Computed values

Formula	Symmetry	Theory	Average QTAIM charge of Ba [e]	Average QTAIM charge of Pd [e]	Average QTAIM charge of Zr [e]	Average QTAIM charge of S [e]
BaPdZrS₃	P2₁/m	r2SCAN meta-GGA	1.46	-0.11	2.09	-1.14